{"compound": "W_Ga+H near the a-SiO2/a-InGaZnO4 interface (model 2)", "system": "2.5 Å into the amorphous InGaZnO4 from interface 1", "method": "r²SCAN", "remark": "one site in one model; includes a wider rearrangement of the stack; the passivant doesn't stay bonded at the defect; an unsure charge correction; its depth differs with its charge; not checked against measurements", "binding energy (positive if bound) relative to interstitial H 5.0 Å into the amorphous InGaZnO4 (Fermi level at the VBM of amorphous InGaZnO4) [eV]": 0.68, "binding energy (positive if bound) relative to interstitial H 5.0 Å into the amorphous InGaZnO4 (Fermi level at the CBM of amorphous InGaZnO4) [eV]": 0.68}